amorphous SiO2 with 4.1×10¹⁴ OH/cm², reaction OH* + MeSH → SMe* + H2O (MeSH = methanethiol), 1.45 nm² cell, gas at 10 Pa
functional: transition-state theory on r2SCAN+rVV10
remark: this method missed its lab check on sticking probabilities; one patch of a glass that a learned potential made; the adsorbed and transition states count from slightly different forms of the surface; the reference surface relaxed to a lower form; the slab has a lower form
Arrhenius activation energy for reaction from the adsorbed state (250 °C): 1.66 eV
lg(A/s⁻¹) for the forward reaction of the adsorbed reactant, T = 250 °C: 10.8
log10(k/s⁻¹) from the adsorbed state at 250 °C: -5.2

clean (111) facet of Cu, reaction HfCp(NMe2)3 → C11H22HfN3* + H* (by C-H scission; HfCp(NMe2)3 = (cyclopentadienyl)tris(dimethylamido)hafnium) at a full inhibitor layer of iodoethane (bound by EtI → C2H5* + I*; 2.7 per nm²), 1.48 nm² cell, gas at 10 Pa
functional: transition-state theory on optB88-vdW//r2SCAN+rVV10
remark: not checked against measurements; an unconfirmed saddle; the inhibitors move aside, over an unknown barrier; with estimated vibrations
Arrhenius activation energy for reaction from the adsorbed state (250 °C): 0.73 eV
log10(k/s⁻¹) from the adsorbed state at 250 °C: 5.7
log10 of the reactive sticking probability at 250 °C: -5.3

β-Si3N4(0001) slab carrying 6.0 OH and 6.0 NH surface groups per nm², reaction O-H* + MoO2Cl2 → O-MoO2Cl* + HCl at a full inhibitor layer of bis(dimethylamino)dimethylsilane (bound by SiMe2(NMe2)2 + H* → SiC4H12N* + C2H7N; 2.0 per nm²), less one molecule per cell,, 1.50 nm² cell, gas at 10 Pa
functional: transition-state theory on r2SCAN+rVV10
remark: not checked against measurements; the slab has a lower form; with estimated vibrations
Arrhenius activation energy for reaction from the adsorbed state (400 °C): 1.03 eV
lg(A/s⁻¹) for the forward reaction of the adsorbed reactant, T = 400 °C: 13.2
log10(k/s⁻¹) from the adsorbed state at 400 °C: 5.5
log10 of the reverse rate constant in s⁻¹ at 400 °C: 7.7
Arrhenius activation energy for desorption of the gaseous product at 400 °C: 0.52 eV
lg(A/s⁻¹), desorption of the gaseous product, T = 400 °C: 14.9

clean (110) facet of W, reaction Mo(C6H6)2 → C12H11Mo* + H* (by C-H scission) at a full inhibitor layer of (dimethylamino)trimethylsilane (bound by SiMe3(NMe2) → SiC5H14N* + ½ H2; 2.0 per nm²), 1.48 nm² cell, gas at 10 Pa
functional: transition-state theory on rev-vdW-DF2//r2SCAN+rVV10
remark: not checked against measurements; the inhibitors move aside, over an unknown barrier; with estimated vibrations
Arrhenius activation energy for reaction from the adsorbed state (250 °C): 1.41 eV
log10(k/s⁻¹) from the adsorbed state at 250 °C: -1.7

amorphous HfO2 with 6.7×10¹⁴ OH/cm², reaction O-H* + Ti(NMe2)4 → O-Ti(NMe2)3* + HNMe2 (Ti(NMe2)4 = tetrakis(dimethylamido)titanium), 1.19 nm² cell, gas at 10 Pa
functional: transition-state theory on optB88-vdW//r2SCAN+rVV10
remark: r2SCAN+rVV10 missed its lab check on sticking probabilities; includes a rearrangement of the surface; one patch of a glass that a learned potential made; other bonds change too
Arrhenius activation energy for reaction from the adsorbed state (250 °C): 0.05 eV
log10(k/s⁻¹) from the adsorbed state at 250 °C: 12.1

a-WO3 with 4.1 OH/nm² (W native oxide model), reaction O-H* + MoO2Cl2 → O-MoO2Cl* + HCl at a full inhibitor layer of (dimethylamino)trimethylsilane (bound by SiMe3(NMe2) + H* → SiC3H9* + C2H7N; 2.7 per nm²), 1.46 nm² cell, gas at 10 Pa
functional: transition-state theory on rev-vdW-DF2//r2SCAN+rVV10
remark: not checked against measurements; from a constrained structure, not a true saddle; one patch of a glass that a learned potential made; the products lie above the transition state; with estimated vibrations
Arrhenius activation energy for reaction from the adsorbed state (400 °C): 1.44 eV
log10(k/s⁻¹) from the adsorbed state at 400 °C: 1.0
log10 of the reactive sticking probability at 400 °C: -14.2

amorphous Al2O3 with 7.2×10¹⁴ OH/cm², reaction MoCl5 → MoCl4* + Cl* at a full inhibitor layer of pivalic acid (bound by tBuCOOH + OH* → C5H9O2* + H2O; 3.6 per nm²), less one molecule per cell,, 1.11 nm² cell, gas at 10 Pa
functional: transition-state theory on r2SCAN+rVV10
remark: not checked against measurements; from a constrained structure, not a true saddle; one patch of a glass that a learned potential made; the constraint may raise the top; the slab has a lower form; with estimated vibrations
Arrhenius activation energy for reaction from the adsorbed state (400 °C): 0.62 eV
lg(A/s⁻¹) for the forward reaction of the adsorbed reactant, T = 400 °C: 10.3
log10(k/s⁻¹) from the adsorbed state at 400 °C: 5.7
log10 of the reactive sticking probability at 400 °C: -6.1

clean (0001) facet of Ru, reaction [C4H10O3P]H* + MoCl5 → [C4H10O3P]MoCl4* + HCl at a full inhibitor layer of butylphosphonic acid (bound by BuPO3H2 → PC4H10O3* + ½ H2; 5.7 per nm²), 1.57 nm² cell, gas at 10 Pa
functional: transition-state theory on rev-vdW-DF2//r2SCAN+rVV10
remark: not checked against measurements; each molecule is taken to wait as the bound ion; from a constrained structure, not a true saddle; the adsorbed precursor is ionized, so this holds only at about one per cell; the reference layer relaxed to a lower form; with estimated vibrations
Arrhenius activation energy for reaction from the adsorbed state (400 °C): 4.35 eV
log10(k/s⁻¹) from the adsorbed state at 400 °C: -21.2

bare Mo(110), reaction AlEt3 → C6H14Al* + H* (by C-H scission; AlEt3 = triethylaluminium) at a full inhibitor layer of butanethiol (bound by BuSH → C4H9S* + ½ H2; 5.9 per nm²), less one molecule per cell,, 1.54 nm² cell, gas at 10 Pa
functional: transition-state theory on optB88-vdW//r2SCAN+rVV10
remark: not checked against measurements; an unconfirmed saddle; the inhibitors move aside, over an unknown barrier; the top may be a constrained point on the way into the layer; with estimated vibrations
Arrhenius activation energy for reaction from the adsorbed state (250 °C): 2.02 eV
log10(k/s⁻¹) from the adsorbed state at 250 °C: -8.8
log10 of the reverse rate constant in s⁻¹ at 250 °C: 8.1
log10 of the reactive sticking probability at 250 °C: -19.8

bare TiN(100), reaction [CH3O]* + Hf(NMe2)4 → NMe2* + [CH3O]Hf(NMe2)3 (Hf(NMe2)4 = tetrakis(dimethylamido)hafnium) at a full inhibitor layer of trimethoxy(propyl)silane (bound by Si(nPr)(OMe)3 → SiC5H13O2* + CH3O*; 1.7 per nm²), 1.78 nm² cell, gas at 10 Pa
functional: transition-state theory on rev-vdW-DF2//r2SCAN+rVV10
remark: not checked against measurements; an unconfirmed saddle; its electronic state is in doubt; with estimated vibrations
Arrhenius activation energy for reaction from the adsorbed state (250 °C): 1.13 eV
log10(k/s⁻¹) from the adsorbed state at 250 °C: -3.1